Computed values

r²SCAN run on In6Sc9NaK2Se18 (Cmcm) finished: mean atomic volume = 25.4 A^3/atom
r²SCAN run on CdMgCa3O5 (Cm) finished: E_f = -2.73 eV/atom
r²SCAN run on CaY4W2O12 (C2/m), (11-2) surface finished: E_surf = 0.97 J m-2
HSE run on B2SeS (Cm) finished: mean atomic volume = 18.0 A^3/atom